Computed values

Formula & System & Functional & Remark & Result \\
\hline
amorphous Si3N4 with 4.3 NH2 and 4.3 NH per nm² & reaction N-H* + Mo(NMe2)4 → N-Mo(NMe2)3* + HNMe2 (Mo(NMe2)4 = tetrakis(dimethylamido)molybdenum), 1.16 nm² cell, gas at 10 Pa & transition-state theory on r2SCAN+rVV10 & this method missed its lab check on sticking probabilities; a structure isn't fully relaxed; its edge-sharing tetrahedra may be unusually reactive; one patch of a glass that a learned potential made; the slab has a lower form & lg(k_rev/s⁻¹), T = 250 °C 12.2 \\
W (110), bare & reaction HfCl4 → HfCl3* + Cl* at a full inhibitor layer of ethanol (bound by EtOH → C2H5O* + ½ H2; 6.7 per nm²), 1.48 nm² cell, gas at 10 Pa & transition-state theory on r2SCAN+rVV10 & not checked against measurements; a product has no bond to the surface, and might desorb; from a constrained structure, not a true saddle; includes a rearrangement of the surface; the inhibitors move aside, over an unknown barrier; the top may be a constrained point on the way into the layer; with estimated vibrations & lg(k_rev/s⁻¹), T = 250 °C -4.8 \\
clean (100)-oriented TiN surface & reaction MoO2Cl2 → MoO2Cl* + Cl* at a full inhibitor layer of pivalic acid (bound by tBuCOOH → C5H9O2* + ½ H2; 3.9 per nm²), 1.78 nm² cell, gas at 10 Pa & transition-state theory on rev-vdW-DF2//r2SCAN+rVV10 & not checked against measurements; a product has no bond to the surface, and might desorb; its electronic state is in doubt; the reference layer relaxed to a lower form; with estimated vibrations & lg(k_rev/s⁻¹), T = 400 °C 7.6 \\
amorphous Al2O3 with 7.2 OH per nm² & reaction [C2H5O]* + MoCl5 → Cl* + [C2H5O]MoCl4 at a full inhibitor layer of ethanol (bound by EtOH + OH* → C2H5O* + H2O; 5.4 per nm²), 1.11 nm² cell, gas at 10 Pa & transition-state theory on optB88-vdW//r2SCAN+rVV10 & not checked against measurements; from a constrained structure, not a true saddle; in the adsorbed product the ligand only bridges to the surface; one patch of a glass that a learned potential made; the slab has a lower form; with estimated vibrations & lg(k_rev/s⁻¹), T = 400 °C 3.4 \\
bare Mo(110) & reaction MoCl5 → MoCl4* + Cl* at a full inhibitor layer of imidazole (bound by imidazole → C3H3N2* + ½ H2; 5.9 per nm²), 1.54 nm² cell, gas at 10 Pa & transition-state theory on optB88-vdW//r2SCAN+rVV10 & not checked against measurements; each molecule is taken to wait as the bound ion; with estimated vibrations & lg(k_rev/s⁻¹), T = 400 °C 3.3 \\
amorphous SiO2 film surface with an areal OH density of 4.1/nm² & reaction O-H* + Hf(OtBu)4 → O-Hf(OtBu)3* + tBuOH (Hf(OtBu)4 = tetrakis(tert-butoxo)hafnium) at a full inhibitor layer of trimethoxy(propyl)silane (bound by Si(nPr)(OMe)3 + H* → SiC5H13O2* + CH4O; 2.8 per nm²), less one molecule per cell,, 1.45 nm² cell, gas at 10 Pa & transition-state theory on rev-vdW-DF2//r2SCAN+rVV10 & not checked against measurements; one patch of a glass that a learned potential made; the slab has a lower form; with estimated vibrations & lg(k_rev/s⁻¹), T = 250 °C 11.6; lg of the reactive collision probability at the surface at 250 °C -23.1 \\
Ru (0001), bare & reaction HfI4 → HfI3* + I* at a full inhibitor layer of acetylacetone (enol) (bound by Hacac → C5H7O2* + ½ H2; 2.5 per nm²), less one molecule per cell,, 1.57 nm² cell, gas at 10 Pa & transition-state theory on r2SCAN+rVV10 & not checked against measurements; from a constrained structure, not a true saddle; the inhibitors move aside, over an unknown barrier; with estimated vibrations & lg(k_rev/s⁻¹), T = 250 °C 12.0; lg of the reactive collision probability at the surface at 250 °C 0.0 \\
Cu (111), bare & reaction C4H9S* + NH3 → BuSH + NH2* at a full inhibitor layer of butanethiol (bound by BuSH → C4H9S* + ½ H2; 6.1 per nm²), 1.48 nm² cell, gas at 10 Pa & transition-state theory on optB88-vdW//r2SCAN+rVV10 & r2SCAN+rVV10 missed its lab check on layers' densities and losses; a higher saddle may lie on the way & lg(k_rev/s⁻¹), T = 250 °C 12.7; lg of the reactive collision probability at the surface at 250 °C -20.5 \\